rhombohedral LaAlO3 (space group R-3c, #167), Ti substituting for Al | DFT-r2SCAN | shortest Ti–O separation, defect charge +1: 1.94 angstrom | magnitude of the Ti displacement from its lattice site for defect charge +1: 0.00 angstrom | shortest Ti–O separation, defect charge 0: 1.99 angstrom | magnitude of the Ti displacement from its lattice site for defect charge 0: 0.00 angstrom | shortest Ti–O separation, defect charge -1: 2.01 angstrom | magnitude of the Ti displacement from its lattice site for defect charge -1: 0.00 angstrom